r2SCAN+rVV10 run on orthorhombic intermetallic Ru₂Ni₃Al₅ (100) [Cmmm, orthorhombic], 8.1 Å thick film finished: average DOS within approximately ±0.2 eV of the Fermi level = 0.623 states/eV per atom